Computed values

[rev-vdW-DF2] dissociation step *CH2NH → *CH2 + *NH on the (0001) facet of Ti5Si3 terminated by both Si and Ti (remark: the program warned about an electronic state): transition-state C–N bond length for the bond being broken = 2.00 Å, TS imaginary mode frequency with a frozen slab (absolute value) = 524 cm⁻¹, q_ads(TS), net Bader charge = -1.55 e, ΔZPE‡ (forward) = -0.10 eV